DFT results

When Tl2AgPTe4 [I-42m] is calculated with HSE06, the calculated least direct gap is 0.53 eV.

We ran r2SCAN on HgCdO2 (mercury cadmium oxide) [Cm] and found that its calculated band gap is 0.75 eV.

We ran r2SCAN+rVV10 on Tl2ScInTe4 (thallium scandium indium telluride) [I-42m] and found that its density is 6.81 g/cm³, its energy above competing phases is 78 meV/atom and its cohesive energy is 3.40 eV/atom.

We ran r2SCAN+U on CaV4O9 (calcium vanadium oxide) [P4/n] and found that its density is 3.73 g/cm³ and its energy above competing phases is 6 meV/atom.

We ran r2SCAN on NaCrP2S6 [Fdd2] and found that its formation energy is -0.73 eV/atom.

We ran r2SCAN+U on MnU2O6 (manganese uranium oxide) [Immm] and found that its volume is 12.4 Å³/atom.

We ran r2SCAN on Li10Ge5IrO18 [P1] and found that its lead of parallel spins over the best other order is -55.4 meV per magnetic atom.

We ran r2SCAN on gamma-Mg2GeO4 and found that its formation energy is -2.57 eV/atom.

We ran r2SCAN+rVV10 on RbCo2TeO6 [Ama2] and found that its bulk modulus is 66 GPa.

We ran PBEsol+DMFT at 600 K with a fixed double counting on CoNi14In7 [Amm2] (double counting: fixed, kelvin: 600) and found that its magnetic ions' share of the states at the poorer edge of the gap by DMFT, taken as 0 if there is no gap or a wide band sets it is 0.0 %.

We ran r2SCAN on CsAgCl2 (cesium silver chloride) [I-4m2] and found that its formation energy is -1.43 eV/atom.

We ran r2SCAN on MnFeO2(OH)2 [P2_1] and found that its spin polarisation of a current along its best direction is 0.0 %, its largest altermagnetic splitting is 0.00 eV, its mean altermagnetic splitting is 0.000 eV and its lead of the best altermagnetic order over the best other is -20.3 meV per magnetic atom.

We ran HSE06 with spin-orbit coupling on CaMgCu2As2 (calcium magnesium copper arsenide) [P2_1/m] and found that its calculated band gap is 0.24 eV.

We ran r2SCAN on Ce2Ru2In [P4/mbm] (no spin) and found that its formation energy is -0.42 eV/atom.

We ran r2SCAN+D4 on Hg7Al2Cl8 (mercury aluminum chloride) [P-1] and found that its net magnetic moment is 0.00 μB/atom.

We ran r2SCAN+rVV10 on BaHfBr6 (barium hafnium bromide) [P-1] and found that its net magnetic moment is 0.00 μB/atom.